DFT results

LaYNiPt (Amm2, No. 38)
functional: r²SCAN
La 5d orbital occupancy per atom: 2.4
occupied La 5d band center relative to the Fermi level: -2.32 eV
La 4f orbital occupancy per atom: 0.2
occupied La 4f band center relative to the Fermi level: -1.86 eV
Y 4d orbital occupancy per atom: 1.9
occupied Y 4d band center relative to the Fermi level: -2.37 eV

CaAuP (Pnma, No. 62)
functional: HSE06
calculated band gap: 1.24 eV